HSE06 run on diamond cubic Si [Fd-3m], Zn on Si's site next to a vacancy of Si, charge -1, spin 1/2, about Cs symmetry finished: sum of Si atomic spin populations = 1.00 electrons, sum of Zn atomic spin populations = 0.00 electrons
optB88-vdW//rev-vdW-DF2 run on the reaction C2H2* → 2 CH* on Rh(111) precovered with 3.0 CHC per nm², 1.01 nm² cell (remark: not checked against measurements) finished: reaction energy with each species adsorbed separately = -0.45 eV
r²SCAN + T-matrix and Boltzmann transport run on 4H-SiC [P63mc], Ir on C's site, 4H polytype, quasi-cubic (k) C site, charge +1, no free-carrier scattering, 1e20 defects/cm³, averaged over directions (remark: this method missed its lab check on dopants that give free carriers; the defect's scattering is probably a little low) finished: lattice thermal conductivity (LTC) at T = 200 K = 171 W/(m K), lattice thermal conductivity (LTC) at T = 400 K = 111 W/(m K), lattice thermal conductivity (LTC) at T = 600 K = 83.0 W/(m K)
rev-vdW-DF2 run on cyclo[C(CHCH)CCHCHCHCH](ads) + O(ads) → cyclo[C(CCH)CCHCHCHCH](ads) + OH(ads) on Ru(10-15) (remark: this method missed its lab check) finished: activation barrier from reactants adsorbed at infinite separation = 1.37 eV
r²SCAN+rVV10 run on amorphous SiO2 with 4.1 OH per 100 Å² of surface, reaction O-H* + Hf(OtBu)4 → O-Hf(OtBu)3* + tBuOH (Hf(OtBu)4 = tetrakis(tert-butoxo)hafnium) at a full inhibitor layer of trimethoxy(propyl)silane (bound by Si(nPr)(OMe)3 + H* → SiC5H13O2* + CH4O; 2.8 per nm²), in-plane cell area 1.45 nm² (remark: not checked against measurements; from a constrained structure, not a true saddle; one patch of a glass that a learned potential made; the slab has a lower form) finished: TS energy relative to separated reactants = 3.68 eV, energy barrier with respect to the adsorbed state = 4.57 eV
ωB97M-V//PBE0-D3(BJ) run on the gas-phase reaction Ru(EtCp)2 → Ru(EtCp) + EtCp (remark: not checked against measurements; unsure, as CCSD(T) disagrees) finished: enthalpy of bond dissociation at 298 K = 577.3 kJ mol⁻¹, reaction Gibbs free energy at 298 K and 1 bar = 506 kJ mol⁻¹, reaction Gibbs free energy at 500 K and 1 bar = 456 kJ mol⁻¹, reaction Gibbs free energy at 700 K and 1 bar = 407 kJ mol⁻¹
ωB97M-V//ωB97X-D3(BJ) run on gaseous HfCl, name: hafnium monochloride (remark: not checked against measurements; not a one-electron transition, so may not be a spectrum's first strong band) finished: vertical first electron affinity = 0.30 eV
scalar-relativistic r²SCAN run on As–Se pair (neutral atoms, isolated), lowest-energy state found, separate α and β spatial orbitals finished: expectation value of the S² operator with the atoms 0.25 Å apart = 0.75, expectation value of the S² operator with the atoms 0.3 Å apart = 0.75, expectation value of the S² operator with the atoms 0.35 Å apart = 0.75, expectation value of the S² operator with the atoms 0.4 Å apart = 0.75, expectation value of the S² operator with the atoms 0.45 Å apart = 0.75, expectation value of the S² operator with the atoms 0.5 Å apart = 0.75